Calculated properties

We ran r²SCAN on the (11-20) face of Sn3Zr5C (No. 193) and found that its surface energy σ is 1.53 J m⁻². When the (331) surface of Ir2MnGa (Fm-3m) is calculated with r²SCAN, the surface energy σ is 2.32 J m⁻². When the (0 0 1) face of Bi8Ge7RuTe20 (No. 8) is calculated with r²SCAN+rVV10, the surface energy σ is 0.16 J m⁻². We ran r²SCAN+U on the (0001) face of V2ZrRb2O8 (No. 147) and found that its surface energy σ is 0.15 J m⁻². When the (1 1 0) face of MoMg15Si16O48 (No. 8) is calculated with r²SCAN (remark: may be polar), the surface energy σ is 1.12 J m⁻². We ran rev-vdW-DF2 on the (0001) face of gamma-Bi2Pt and found that its surface energy σ is 0.34 J m⁻². We ran r²SCAN+rVV10 on the (10-14) face of Pb3Na2Br8 (No. 166) and found that its surface energy σ is 0.23 J m⁻². We ran r²SCAN on the (1 1 6) face of Ga3MgTb (No. 119) and found that its surface energy σ is 0.89 J m⁻². When the (1 1 0) face of Al2Te2Se (No. 44) is calculated with r²SCAN+rVV10, the surface energy σ is 0.50 J m⁻². When the (1 0 3) face of InZn2AgS4 (No. 82) is calculated with r²SCAN, the surface energy σ is 0.57 J m⁻². We ran r²SCAN on the (2 -1 0) face of Zn8Ge4Si4BiP15 (No. 1) and found that its surface energy σ is 0.85 J m⁻². When the (101) surface of ZrMoSi (Pnma) is calculated with r²SCAN, the surface energy σ is 2.35 J m⁻². When the (100) surface of CeIrSi (P213) is calculated with r²SCAN, the surface energy σ is 1.53 J m⁻². We ran r²SCAN on the (2-1-11) face of Zr6O2N (No. 162) and found that its surface energy σ is 1.63 J m⁻². When the (2 0 -1) face of jeppeite (Ti6K2O13) (No. 12) is calculated with r²SCAN, the surface energy σ is 0.76 J m⁻². When the (1 0 -2) face of Bi4P3Te (No. 6) is calculated with r²SCAN, the surface energy σ is 0.25 J m⁻².